Simulation summary

At the DFT (PBE) level, Ge5Si (space group P3m1) (at 0.5 GPa) (remark: doubtful: the gap is so narrow that the bands may be crossed or inverted) shows a computed smallest valence-to-conduction band gap at the same k-point of 0.063 eV.
At the HSE06@PBE level, hexagonal potassium chloride (space group P6<sub>3</sub>/mmc) shows a computed smallest valence-to-conduction band gap at the same k-point of 5.971 eV. Experimentally, KCl (NaCl structure, Fm-3m) has a band gap of 8.5 eV (approximate value).